Simulation summary

isolated Ru adatom on a pseudomorphic Ni monolayer on Cu(100)
functional: DFT (PBEsol)
remark: not checked against measurements; the adatom is metastable, as it's lower once it enters or rearranges the surface; the added element's arrangement is assumed
hopping diffusion barrier in the easiest direction: 1.257 eV
barrier for exchange with a surface atom: 0.468 eV